First-principles data

Compound	System	Functional	Remark	Result
an extra B atom in amorphous Ti60Ni40	in one cell, at the highest saddle of the easiest endless path, with nearby atoms Ni 1.96, Ni 2.10, Ti 2.18, Ti 2.26, Ti 2.28, Ti 2.44, Ti 2.51 Å away	r2SCAN	a learned potential made the glass; no mode is imaginary here, as the unstable one also moves the host	vibrational frequency of B in the fixed host (lowest of three modes) 244 cm⁻¹; vibrational frequency of B in the fixed host (middle of three modes) 532 cm⁻¹; vibrational frequency of B in the fixed host (highest of three modes) 642 cm⁻¹
the transition state for diffusion of B into the Ni-terminated δ-Ni2Si(100) surface	axes b < a < c, 1.9 B atoms/nm², between its most stable site on the surface and that up to 2.15 Å deep	rev-vdW-DF2	-	vibrational frequency of B in the fixed host (lower of two modes across the path) 664 cm⁻¹; vibrational frequency of B in the fixed host (higher of two modes across the path) 713 cm⁻¹